Calculated properties

With EAM (force field), we obtain for B2 AlNi (space group Pm-3m) (+4.5% (111) biaxial strain) a lowest optical phonon frequency at Γ (imaginary shown as negative) of 264.6 1/cm.

Calculations on a free-standing 2D crystal of BrPV with DFT (PBEsol) yield a calculated bandgap energy of 0.00 eV.

With PET-OMat-S (machine-learned potential), we obtain for tetragonal FeGa2Se4 (space group I-42m) a volume per atom of 24.9 Å^3/atom.

With PET-OMat-S (machine-learned potential), we obtain for rhombohedral Co4GeSi3 (space group R3) an enthalpy of formation of -0.49 eV/atom.

With DFT (PBE), we obtain for a free-standing 2D crystal of MoSeTe (+1.2% in-plane biaxial strain) an ionization energy of 5.07 eV.

Calculations on cubic Cs3Sb (-1.2% [110] uniaxial strain) with HSE06@PBE yield a calculated bandgap energy of 1.51 eV. In experiments on unstrained Cs3Sb (DO3, Fm-3m), the band gap is 1.6 eV.

Calculations on trigonal Hg2SeTe (space group P3m1) with DFT (LDA) (remark: doubtful) yield a modulus of rigidity (Hill average) of 13.07 GPa, a VRH Young's modulus of 36.09 GPa, a C11 of 67.60 GPa, a C12 of 45.61 GPa, a C13 of 35.47 GPa and a C33 of 84.10 GPa.

With DFT (PBE), we obtain for orthorhombic TaW2 (space group Fmmm) (-1.2% (001) biaxial strain) (remark: without LO-TO splitting) a top zone-centre optical mode of 188 1/cm.